1. TaMoS2Se2 (P2/m), sheet, 2 layers: HSE06+D3(BJ) electronic DOS in a window of about ±0.2 eV centered on the Fermi energy 0.288 states/eV per atom
2. BaAuZnGa2(100) slab (#119), 6.9 Å film: PBEsol electronic DOS in a window of about ±0.2 eV centered on the Fermi energy 0.622 states/eV per atom
3. LuAgSn, (10-10) film, about 8 Å thick, with Cu for the outermost Ag: HSE06 electronic DOS in a window of about ±0.2 eV centered on the Fermi energy 0.371 states/eV per atom
4. TaNb2(010) slab (#65), 6.9 Å film: PBEsol electronic DOS in a window of about ±0.2 eV centered on the Fermi energy 1.343 states/eV per atom
5. CoGaGe (F-43m): r²SCAN electronic DOS in a window of about ±0.2 eV centered on the Fermi energy 0.612 states/eV per atom, ⟨v_F⟩ 6.235 10⁵ m/s
6. HfRh3Ge2 (P63/mmc), (10-10) surface, 7.3 Å film: HSE06 electronic DOS in a window of about ±0.2 eV centered on the Fermi energy 0.391 states/eV per atom
7. Ti4N3(100) slab (#139), 8.4 Å film: HISS electronic DOS in a window of about ±0.2 eV centered on the Fermi energy 0.359 states/eV per atom
8. TiTe (#129), sheet, 4 layers: rVV10 electronic DOS in a window of about ±0.2 eV centered on the Fermi energy 0.896 states/eV per atom
9. FeIr2 (C2/m), (100) surface, 9.3 Å film: r2SCAN+rVV10 (remark: not the ground state) electronic DOS in a window of about ±0.2 eV centered on the Fermi energy 0.990 states/eV per atom, spin polarisation in the vicinity of the Fermi level -2.04 %, maximum spin magnetic moment on a single atom 3.205 Bohr magnetons
10. MgYAl, (10-10) film, about 9 Å thick: LDA electronic DOS in a window of about ±0.2 eV centered on the Fermi energy 1.036 states/eV per atom
11. V2Pt3Pd (#65): BEEF-vdW electronic DOS in a window of about ±0.2 eV centered on the Fermi energy 1.167 states/eV per atom
12. TiRhPtAu(100) slab (#119), 11.9 Å film: vdW-DF3-opt1 electronic DOS in a window of about ±0.2 eV centered on the Fermi energy 0.679 states/eV per atom